First-principles data

## AlNb2Mo (Immm)
WC results
density of states N(E) averaged over approximately E<sub>F</sub> ± 0.2 eV: 0.847 states/eV per atom
average electron speed at the Fermi level: 3.010 10⁵ m/s

## BaLa<sub>2</sub>Pt (R-3m)
PBEsol results
density of states N(E) averaged over approximately E<sub>F</sub> ± 0.2 eV: 1.277 states/eV per atom
average electron speed at the Fermi level: 2.196 10⁵ m/s
polycrystalline shear modulus in the Voigt-Reuss-Hill approximation: 7.65 GPa
Hill Young's modulus E<sub>H</sub>: 20.36 GPa
elastic stiffness constant C<sub>11</sub>: 36.83 GPa
elastic stiffness constant C<sub>12</sub>: 16.32 GPa

## fcc Ga
LDA results
density of states N(E) averaged over approximately E<sub>F</sub> ± 0.2 eV: 0.397 states/eV per atom
average electron speed at the Fermi level: 15.68 10⁵ m/s

## Fe4Pt (I4/m)
MS2 results
density of states N(E) averaged over approximately E<sub>F</sub> ± 0.2 eV: 0.603 states/eV per atom
spin polarisation in the vicinity of the Fermi level: -35.90 %
largest single-site spin moment (m<sub>max</sub>): 2.705 μB

## tetragonal RhTi
HSE06 results
density of states N(E) averaged over approximately E<sub>F</sub> ± 0.2 eV: 0.763 states/eV per atom
average electron speed at the Fermi level: 5.614 10⁵ m/s

## OsSn<sub>2</sub> (I4/mcm), ε_[100] = -3%, uniaxial
OFR2 results
density of states N(E) averaged over approximately E<sub>F</sub> ± 0.2 eV: 0.661 states/eV per atom

## CoCu<sub>4</sub>Ti<sub>3</sub> (P4mm), sheared by +3.6% between the [110] and [001] axes
PBEsol results
density of states N(E) averaged over approximately E<sub>F</sub> ± 0.2 eV: 1.031 states/eV per atom
strain energy per atom: 3.735 meV atom⁻¹
τ<sub>shear</sub>: 2.606 GPa

## AlMnPt (P6<sub>3</sub>/mmc)
LDA results
density of states N(E) averaged over approximately E<sub>F</sub> ± 0.2 eV: 0.681 states/eV per atom
spin polarisation in the vicinity of the Fermi level: -41.18 %
largest single-site spin moment (m<sub>max</sub>): 3.147 μB

## AgPd<sub>8</sub> (I4/mmm), ε<sub>biax</sub> = +3.6% in the (001) plane, all other strains zero
r2SCAN results
density of states N(E) averaged over approximately E<sub>F</sub> ± 0.2 eV: 1.843 states/eV per atom
strain energy per atom: 39.88 meV atom⁻¹
direction-averaged in-plane stress σ<sub>ip</sub> (positive for tension): 10.40 GPa

## AlPdZn<sub>2</sub> (P6<sub>3</sub>/mmc)
PBEsol results
density of states N(E) averaged over approximately E<sub>F</sub> ± 0.2 eV: 0.235 states/eV per atom

## BFe (P-6m2), ε_[1-100] = -0.75%, uniaxial
LDA results
density of states N(E) averaged over approximately E<sub>F</sub> ± 0.2 eV: 0.426 states/eV per atom
average electron speed at the Fermi level: 3.723 10⁵ m/s
strain energy per atom: 0.663 meV atom⁻¹
tension-positive uniaxial stress: -3.026 GPa

## InPbSb (P6<sub>3</sub>mc)
PBEsol results
density of states N(E) averaged over approximately E<sub>F</sub> ± 0.2 eV: 0.404 states/eV per atom

## Pb2H3I (P-3m1)
HSE06 results
density of states N(E) averaged over approximately E<sub>F</sub> ± 0.2 eV: 0.014 states/eV per atom

## AlFeIrNi (Pmmm)
WC results
density of states N(E) averaged over approximately E<sub>F</sub> ± 0.2 eV: 0.859 states/eV per atom
average electron speed at the Fermi level: 2.824 10⁵ m/s
spin polarisation in the vicinity of the Fermi level: -52.66 %
largest single-site spin moment (m<sub>max</sub>): 2.638 μB

## FeGa<sub>2</sub>Ti<sub>2</sub> (P4/mbm), -1.5% isotropic strain within the (001) plane
OFR2 results
density of states N(E) averaged over approximately E<sub>F</sub> ± 0.2 eV: 0.562 states/eV per atom
spin polarisation in the vicinity of the Fermi level: 3.49 %
largest single-site spin moment (m<sub>max</sub>): 1.834 μB

## Al<sub>3</sub>Ru<sub>2</sub> (I4/mmm), +1.5% [100] uniaxial strain, lateral dimensions fixed
HSE06 results
density of states N(E) averaged over approximately E<sub>F</sub> ± 0.2 eV: 0.187 states/eV per atom

## Ir<sub>4</sub>RuSi<sub>5</sub> (Cmmm)
vdW-DF2 results
density of states N(E) averaged over approximately E<sub>F</sub> ± 0.2 eV: 0.332 states/eV per atom

## N<sub>2</sub>NbTa<sub>3</sub>Zr<sub>2</sub> (P4mm), -0.8% isotropic strain within the (001) plane
r2SCAN+SOC results
density of states N(E) averaged over approximately E<sub>F</sub> ± 0.2 eV: 0.611 states/eV per atom
strain energy per atom: 1.876 meV atom⁻¹
direction-averaged in-plane stress σ<sub>ip</sub> (positive for tension): -2.558 GPa

## Cd<sub>4</sub>SSe<sub>4</sub>Sn (R3m)
rev-vdW-DF2 results
density of states N(E) averaged over approximately E<sub>F</sub> ± 0.2 eV: 0.118 states/eV per atom

## A15 GeV<sub>3</sub> (Pm-3n), ε_[110] = +3%, uniaxial
PBEsol results
density of states N(E) averaged over approximately E<sub>F</sub> ± 0.2 eV: 1.430 states/eV per atom
strain energy per atom: 4.930 meV atom⁻¹
tension-positive uniaxial stress: 5.303 GPa

## NiSi (C2/m)
r2SCAN results
density of states N(E) averaged over approximately E<sub>F</sub> ± 0.2 eV: 0.302 states/eV per atom
polycrystalline shear modulus in the Voigt-Reuss-Hill approximation: 94.95 GPa
Hill Young's modulus E<sub>H</sub>: 244.9 GPa
ν<sub>VRH</sub>: 0.290
v<sub>L</sub> (polycrystal): 7.263 km s⁻¹
transverse sound velocity v<sub>t</sub> of the polycrystalline aggregate: 3.952 km s⁻¹
experiment: NiSi (Pnma): Young's modulus = 132 GPa (average for polycrystalline thin film)

## ordered Sn<sub>0.6</sub>Ge<sub>0.1</sub>Si<sub>0.3</sub> (R3m)
r2SCAN results
remark: doubtful: the k-mesh, or the interpolation on it, may be too coarse
density of states N(E) averaged over approximately E<sub>F</sub> ± 0.2 eV: 0.090 states/eV per atom

## Nb (Im-3m), -3% uniaxial strain along [001]
PBEsol results
density of states N(E) averaged over approximately E<sub>F</sub> ± 0.2 eV: 1.515 states/eV per atom
average electron speed at the Fermi level: 5.530 10⁵ m/s
strain energy per atom: 7.922 meV atom⁻¹
tension-positive uniaxial stress: -4.510 GPa

## Al<sub>3</sub>Fe<sub>2</sub>Pt (P4/mmm)
SOGGA results
density of states N(E) averaged over approximately E<sub>F</sub> ± 0.2 eV: 0.726 states/eV per atom
spin polarisation in the vicinity of the Fermi level: -44.28 %
largest single-site spin moment (m<sub>max</sub>): 0.299 μB